Computed values

Sr2Mn2O5 (Ima2)
functional: r2SCAN+U
other spins edge below the valence band top: 0.72 eV
other spins edge above the conduction band bottom: 0.13 eV

Li2AgLaBr6 (R3)
functional: r2SCAN+rVV10
field gradient Vzz (Ag): 2.41 ×10²¹ V/m²
field gradient's asymmetry (Ag): 0.00
field gradient Vzz (La): 3.83 ×10²¹ V/m²
field gradient's asymmetry (La): 0.00
quadrupole coupling size (La): 19.1 MHz
highest NQR line (La): 4.09 MHz

RbGePo3 (P-1)
functional: r2SCAN+rVV10
formation energy: -0.3 eV/atom

GaMo4Te4Se4 (F-43m)
functional: DFT-r2SCAN
mean electron effective mass: 16.00 m_e

palladium titanium antimonide Pd2TiSb (No. 123)
functional: DFT-r2SCAN
permittivity at 633 nm (ε1): 7.9
permittivity at 633 nm (ε2): 15

Sc3P2Te (P-3m1)
functional: DFT-r2SCAN
remark: metallic, and in good metals electrons carry most of the heat
bulk over shear modulus: 1.44
longitudinal sound speed: 6.33 km/s
transverse sound speed: 3.80 km/s
mean sound speed: 4.20 km/s
Debye temperature: 455 K
minimum lattice thermal conductivity: 1.0 W/(m K)

potassium osmium oxide K4OsO6 (No. 167)
functional: r2SCAN shifted to the HSE06 gap
refractive index at long wavelengths: 2.08
electronic permittivity: 4.31
refractive index at 589 nm: 2.27
birefringence at long wavelengths: 0.012
birefringence at 589 nm: 0.005
Abbe number: 6.1

Be1 Cl6 Ge1 Na2 (No. 146)
functional: r2SCAN+rVV10
hole mass (in the ab plane): 12 m_e
hole mass (along c): 4.0 m_e

holmium osmium boride HoOsB2 (No. 62)
functional: DFT-r2SCAN
states at the Fermi level: 0.36 per eV per atom

Ba6RhPd2Ag (R3)
functional: DFT-r2SCAN
bulk modulus: 19 GPa

CaNi3RhC (P6/mmm)
functional: DFT-r2SCAN
states at the Fermi level: 0.59 per eV per atom

indium titanium fluoride InTiF4 (No. 15)
functional: r2SCAN+U shifted to the HSE06 gap
onset of direct absorption at 1 per μm: 3.19 eV
computed onset above band gap: 0.20 eV
onset of direct absorption at 10 per μm: 4.70 eV
direct absorption at 589 nm: 0.00 per μm
efficiency of an ideal solar cell 0.5 μm thick by direct absorption: 2.8 %